DFT results

Within HSE06, cubic CaLaPdZn (F-43m, cubic) is found to have a B_0 of 51 GPa.
orthorhombic HfZr2N (Immm, orthorhombic) was studied in HSE06, where its B_0 equals 151 GPa.
tetragonal CuInSiS4 (I-4, tetragonal) was studied in optB88-vdW, where its B_0 equals 44 GPa.
Within PET-MAD-S 1.6+D3(BJ) (machine-learned potential), orthorhombic Al2GeO5 (Cmcm, orthorhombic) is found to have a B_0 of 212 GPa.
Within PBEsol, cubic ZnHfPtPd (F-43m, cubic) is found to have a B_0 of 184 GPa.
tetragonal Ba2MgTe2F2 (P-4m2, tetragonal) was studied in PBE0, where its B_0 equals 41 GPa.
Within PET-OMAD-S (machine-learned potential), VNbMo6 (Amm2) is found to have a B_0 of 236 GPa.
Within PBEsol, cubic Ca2AuCu (Fm-3m, cubic) is found to have a B_0 of 50 GPa.
Within PBEsol, tetragonal SrCuPtGa2 (I-4m2, tetragonal) is found to have a B_0 of 75 GPa.
orthorhombic CrRe3Fe2Al2 (Fmmm, orthorhombic) was studied in HSE06, where its B_0 equals 275 GPa.
Within PET-OMat-S (machine-learned potential), tetragonal Li2GaBS4 (I-4, tetragonal) is found to have a B_0 of 53 GPa.
Within PBEsol, hexagonal TiRhAl2 (P-6m2, hexagonal) is found to have a B_0 of 138 GPa.
monoclinic V2NbC2 (C2/c, monoclinic) was studied in PBEsol, where its B_0 equals 234 GPa.
Within rVV10, orthorhombic AgHSe (Aem2, orthorhombic) is found to have a B_0 of 18 GPa.
monoclinic CsRb3Tl2In2Te4 (Pm, monoclinic) was studied in PBEsol, where its B_0 equals 15 GPa.
cubic Ti6PdPb (Pm-3, cubic) was studied in PBEsol, where its B_0 equals 132 GPa.